{"formula": "ZrV3Rh12", "sg": "Im-3m, #229", "xc": "PET-MAD-S 1.6 (machine-learned potential)", "remark": "without LO-TO splitting", "highest Γ-point phonon frequency [cm⁻¹]": 252}